Simulation summary

According to PW91, a sodium-for-hafnium substitution (next to 6 Hf, 2 Nb and 4 Sc) in ScHf2Nb (space group Pmm2) (with 25% sodium) has a density of states within about 0.4 eV of the Fermi level of 1.052 states/eV per atom.
According to PBE, a zinc-for-aluminum substitution (next to 3 Al and 11 Li) in Li5Al4 (space group C2/m) (sublattice concentration 1/32) has a density of states within about 0.4 eV of the Fermi level of 0.166 states/eV per atom.